Computed values

According to HSE06, a substitutional Si impurity at the O site in rhombohedral ZnInGaO4 in R3m (on the 3a site with 1 Zn + 3 In neighbours at a mean 2.13 Å) (remark: this charge state isn't settled) has a Si–O nearest-neighbour bond length for charge +6 of 1.62 angstrom, a Δr(Si) from the lattice site, q = +6 of 2.36 angstrom, a Si–O nearest-neighbour bond length for charge +4 of 1.62 angstrom and a Δr(Si) from the lattice site, q = +4 of 3.09 angstrom.
According to ωB97X-D3(BJ), the ligand-exchange pathway from IrH(CO)4 + SiH2Cl2 to IrCl(CO)4 + SiH3Cl in the gas phase has a ΔS‡ (298 K, 1 bar, singlet path, vs. separated reactants) of -154.9 J/(mol K) and a ZPE correction to the singlet barrier height measured from the isolated reactants of 1.0 kJ mol⁻¹.